We ran rev-vdW-DF2 on the step in which adsorbed MoO2I2 and adsorbed H react to give adsorbed MoO2I and adsorbed HI on Mo(111) (remark: this method puts whole depositions too far uphill; a bond is so stretched that an adsorbate may be little more than its pieces; a pose with a barely broken bond is lower) and found that its reaction energy (each species adsorbed separately) is 2.28 eV.

We ran r2SCAN on r2SCAN+rVV10 geometries on the reaction Si-N + H2 → Si-H + H-N of one molecule with one Si-N bond in hydrogenated amorphous silicon carbonitride (SiCN:H) with 21% H (modelled as Si46N32C26H28) (mean over 3 typical bonds) (remark: the same calculation in r2SCAN+rVV10 missed its lab check on reaction energies; the glass is a bond-switching model; this glass's gap and easiest reactions may be those of defects; many such bonds gave no path; at some sites the attacked bond doesn't fully break) and found that its reaction energy (from the free gas and the empty glass, negative if favourable) is 1.44 eV.

When the cleavage of CH2C(CH)CH2* into CH2C(C)CH2* and H* on Al/Cu-terminated η2-CuAl(001) (setting with b shortest and a longest) is calculated with r2SCAN+rVV10//rev-vdW-DF2 (remark: not checked against measurements), the reaction energy (each species adsorbed separately) is 0.73 eV.

When the reaction La-O + HCl → La-Cl + H-O of one molecule with one La-O bond in La2O3 with an amorphous structure (at one 2.82 Å bond picked as typical, with the attacked La bonded to 6 O, and the leaving O to 5 La at angles of 81°, 85°, 93° and 175° to the bond) is calculated with r2SCAN+rVV10 (remark: this method missed its lab check on reaction energies; a learned potential made the glass; other bonds change too; the search is unsure in glasses with a metal; the molecule falls apart with no barrier; the attacked bond doesn't fully break), the reaction energy (from the free gas and the empty glass, negative if favourable) is -1.82 eV.

When the etch step *PH2 + *PH → *P + PH3(g) (PH3 forming from PH2 and a neighbouring PH; once the site has reacted with 3 HF) on clean GaP(110) (cell area 1.25 nm²) is calculated with r2SCAN+rVV10 (remark: not checked against measurements; the initial surface may have a lower form; the product's form varies between like surfaces), the reaction energy (to the separated products) is 1.87 eV and the reaction energy (to the adsorbed products, before desorption) is 0.45 eV.

We ran RPBE//r2SCAN+rVV10 on the reaction H* + H* → H2(g) (recombinative desorption) at two bonded surface atoms (Ga-H and N-H) on otherwise clean GaN(10-10), one Si in the nearest like top site (not bonded to the site) (1.32 nm² supercell) (remark: not checked against measurements) and found that its reaction energy (to the separated products) is 1.57 eV, its reaction energy (to the adsorbed products, before desorption) is 1.62 eV and its desorption energy of the gaseous product is -0.05 eV.

When the etch step (*Ge)(*GeH)2GeBr + Br2(g) → (*Ge)(*GeH)GeBr2 + *GeHBr (Br2 breaking the Ge-Ge chain bond) on Ge(110), with one H on each top Ge atom (1.36 nm² cell) is calculated with rev-vdW-DF2//r2SCAN+rVV10 (remark: not checked against measurements; a ligand bridges two atoms, which the equation doesn't show; other bonds change too), the reaction energy (from the separated reactants to the product) is -0.14 eV.

We ran RPBE//rev-vdW-DF2 on Al(CH3CH(CH2)CH3)* decomposition to Al* and CH3CH(CH2)CH3* on aluminum-terminated Ni2Al3(10-11) (remark: this method puts whole depositions too far uphill) and found that its reaction energy (each species adsorbed separately) is -0.10 eV.

When *Si2Cl6 → *SiCl2SiCl3 + *Cl on Mo5Si3(110) (Si-terminated) is calculated with RPBE//rev-vdW-DF2 (remark: not checked against measurements), the reaction energy (each species adsorbed separately) is -0.73 eV.

We ran r2SCAN+rVV10//rev-vdW-DF2 on the reaction SiH3Cl* → SiH2Cl* + H* on Ni/Si-terminated NiSi(111) precovered with 1.9 (EtCp) per nm² (1.54 nm² cell) (remark: not checked against measurements; an adsorbed state may be short-lived) and found that its reaction energy (each species adsorbed separately) is -1.15 eV.

When AlCl3* + CuI* → AlCl3I* + Cu* on Al/Cu-terminated θ-CuAl2(101) is calculated with RPBE//rev-vdW-DF2 (remark: this method puts whole depositions too far uphill), the reaction energy (each species adsorbed separately) is 0.76 eV.

When the reaction Hf(NH3)Cp2Cl2* → Hf(HCl)(NH2)Cp2Cl* on Hf/N-terminated HfN(100) is calculated with RPBE//rev-vdW-DF2 (remark: this method puts whole depositions too far uphill; an adsorbate's ring lies on the surface, and has nearly left its metal), the reaction energy (each species adsorbed separately) is 0.87 eV.

We ran RPBE//rev-vdW-DF2 on the reaction BOC(CH3)(CHC(CH3)(O))* → acac* + B* on Pt(111) (acac: acetylacetonate) (remark: not checked against measurements) and found that its reaction energy (each species adsorbed separately) is 1.44 eV.

When the surface dissociation step AlHF* + * → AlF* + H* on Al/Ru-terminated RuAl(110) is calculated with optB88-vdW//rev-vdW-DF2 (remark: this method puts whole depositions too far uphill), the reaction energy (each species adsorbed separately) is 0.08 eV.

When the surface dissociation step HN(CH3)2* + * → N(CH3)2* + H* on Co/Si-terminated CoSi2(110) is calculated with RPBE//rev-vdW-DF2 (remark: not checked against measurements), the reaction energy (each species adsorbed separately) is 0.11 eV.

We ran rev-vdW-DF2 on r2SCAN+rVV10 geometries on the reaction Si-O + HCl → Si-Cl + H-O of one molecule with one Si-O bond in amorphous HfSiO4 (mean over 3 typical bonds) (remark: the same calculation in r2SCAN+rVV10 missed its lab check on reaction energies; a learned potential made the glass; the search is unsure in glasses with a metal; many such bonds gave no path; at some sites the attacked bond doesn't fully break) and found that its reaction energy (from the free gas and the empty glass, negative if favourable) is 1.21 eV.

When the reaction O-InMe2* + O3 → O-InMe(OOOMe)* (oxidant's insertion; following O-H* + InMe3 → O-InMe2* + CH4; the grafted In is bonded to one O and one OH of the surface) on hydroxylated bixbyite In2O3(111) surface with a bridging OH density of 3.4 nm⁻² (1.78 nm² supercell) is calculated with HSE06-D3(BJ)//r2SCAN+rVV10 (remark: not checked against measurements), the reaction energy (from the separated reactants to the product) is -3.02 eV.

We ran rev-vdW-DF2 on the reaction Si2H6* → SiH3SiH2* + H* on Co/Si-terminated CoSi(100) precovered with 3.4 CO per nm² (1.17 nm² cell) (remark: not checked against measurements; it may split as it lands) and found that its reaction energy (each species adsorbed separately) is -0.56 eV.

We ran rev-vdW-DF2 on r2SCAN+rVV10 geometries on the reaction Al-O + H2O → Al-OH + H-O of one molecule with one Al-O bond in LaAlO3 with an amorphous structure (at one 1.71 Å bond of the attacked AlO4 unit, selected for low transition-state energy, the leaving O bound to 1 Al and 2 La at 128° and 130° from the bond) (remark: the same calculation in r2SCAN+rVV10 missed its lab check on reaction energies; a learned potential made the glass; other bonds change too; the search is unsure in glasses with a metal; the attacked bond doesn't fully break; includes a lasting rearrangement of the glass) and found that its reaction energy (from the free gas and the empty glass, negative if favourable) is -0.58 eV.

When the reaction CH3* + H* → CH4(g) (recombinative desorption) at two bonded surface atoms (Ga-CH3 and As-H) on otherwise clean GaAs(110) at ε∥ = −3.0% (1.27 nm² supercell) is calculated with rev-vdW-DF2//r2SCAN+rVV10 (remark: not checked against measurements), the reaction energy (to the separated products) is -0.37 eV, the reaction energy (to the adsorbed products, before desorption) is -0.50 eV and the desorption energy of the gaseous product is 0.13 eV.

We ran RPBE//rev-vdW-DF2 on SiH2I2* ⟶ SiH2I* + I* on a 5.9 nm⁻² I-precovered, Si-terminated Mo3Si(110) surface (supercell area of 1.35 nm²) (remark: not checked against measurements) and found that its reaction energy (each species adsorbed separately) is 2.38 eV.

When the reaction O-H* + O-Al(acac)2* → (O)2Al(acac)* + Hacac (later ligand exchange; following O-H* + Al(acac)3 → O-Al(acac)2* + Hacac; the grafted Al is bonded to one O and two OH of the surface) on (0001) surface of α-Al2O3, hydroxylated with 15.3 bridging OH per nm² (cell area 1.37 nm²) is calculated with HSE06-D3(BJ)//r2SCAN+rVV10 (remark: not checked against measurements), the reaction energy (to the separated products) is 1.83 eV, the reaction energy (to the separated products, at the best site found) is 1.09 eV, the reaction energy (to the adsorbed products, before desorption) is 0.47 eV and the desorption energy of the gaseous product is 1.36 eV.

We ran RPBE//rev-vdW-DF2 on the ALD surface step N2H4* + F* → NH2NH* + HF* on Rh(111) with 9.9 nm⁻² of preadsorbed F (supercell area of 1.01 nm²) (remark: not checked against measurements; an adsorbed state may be short-lived) and found that its reaction energy (each species adsorbed separately) is -0.11 eV.

When the decomposition of surface-bound SiF2I2 to surface-bound SiF2I and I on Si-terminated ZrSi2(021) (c < a < b) is calculated with rev-vdW-DF2 (remark: not checked against measurements), the reaction energy (each species adsorbed separately) is -1.72 eV.

When the reaction SiH3CH3* → CH3* + SiH3* on Si-terminated C54-TiSi2(111) precovered with 5.9 I per nm² (1.36 nm² cell) is calculated with optB88-vdW//rev-vdW-DF2 (remark: not checked against measurements; the surface itself rearranges; the layer has a lower arrangement that the search missed), the reaction energy (each species adsorbed separately) is 0.29 eV.

We ran PBE0-D3(BJ) on r2SCAN+rVV10 geometries on the reaction As-As + HF → As-F + H-As of one molecule with one As-As bond in As2Se3 with an amorphous structure (site-averaged over 3 representative bonds) (remark: the same calculation in r2SCAN+rVV10 missed its lab check on reaction energies; a learned potential made the glass) and found that its reaction energy (from the free gas and the empty glass, negative if favourable) is 0.71 eV.

When the reaction S-S + NH3 → S-NH2 + H-S of one molecule with one S-S bond in GeS2 with an amorphous structure (site-averaged over 3 representative bonds) is calculated with r2SCAN+rVV10 (remark: this method missed its lab check on reaction energies; a learned potential made the glass; many such bonds gave no path; at some sites it includes a lasting rearrangement of the glass), the reaction energy (from the free gas and the empty glass, negative if favourable) is 0.37 eV.

When the ligand transfer F* + HCOOH → HCOO* + HF, which hands HCOO to a top Sc atom (originally bonded to 5 F) on 5-coordinated surface site of ScF3 (100) (1.62 nm² supercell) is calculated with rev-vdW-DF2//r2SCAN+rVV10 (remark: not checked against measurements; the product has a lower form), the reaction energy (from the separated reactants to the separated products) is -0.01 eV and the desorption energy of the gaseous product is 1.23 eV.

We ran r2SCAN+rVV10 on the reaction Si-O-H* + SiH3(NiPr2) → Si-O-SiH3* + HNiPr2 (next cycle's ligand exchange; following O-H* + SiCl4 → O-SiCl3* + HCl and then O-SiCl3* + H2O → O-SiCl2(OH)* + HCl and then O-SiCl2(OH)* + H2O → O-SiCl(OH)2* + HCl and then O-SiCl(OH)2* + H2O → O-Si(OH)3* + HCl; the grafted Si is bonded to one O of the surface) on α-cristobalite SiO2(101) surface with 4.9 single silanol groups/nm² (cell area 1.63 nm²) (remark: not checked against measurements; the by-product is still bonded) and found that its reaction energy (from the separated reactants to the adsorbed products, before desorption) is -0.69 eV and its desorption energy of the gaseous product is 0.06 eV.

When the reaction O-H* + InMe2(dmp) → O-InMe(dmp)* + CH4 (first ligand exchange; dmp = 3-dimethylaminopropyl) on hydroxylated rutile SnO2(110) with 4.7 terminal OH and 4.7 bridging OH per nm² (1.29 nm² supercell) is calculated with r2SCAN+rVV10 (remark: not checked against measurements; other bonds change too; sensitive to the slab's thickness), the reaction energy (from the separated reactants to the separated products) is -1.93 eV, the reaction energy (from the separated reactants to the adsorbed products, before desorption) is -2.13 eV and the desorption energy of the gaseous product is 0.20 eV.

When the reaction Al(N(CH3)2)(iPr-amd)* → Al(N(CH3)2)* + iPr-amd* on Al-terminated NiAl(100) (iPr-amd: N,N'-diisopropylacetamidinate) is calculated with RPBE//rev-vdW-DF2 (remark: this method puts whole depositions too far uphill), the reaction energy (each species adsorbed separately) is -0.88 eV.

When the reaction Al(CH3)3* → Al(CH3)2* + CH3* on Al-terminated γ-TiAl(110) precovered with 17.5 F per nm² (supercell area of 1.37 nm²) is calculated with rev-vdW-DF2 (remark: this method puts whole depositions too far uphill; the surface itself rearranges; an adsorbed state may be short-lived; the layer rearranges into a lower form than its reference; the layer has a lower arrangement that the search missed; the search may have missed a lower arrangement of the layer; may include a further rebuilding of the surface), the reaction energy (each species adsorbed separately) is -1.30 eV.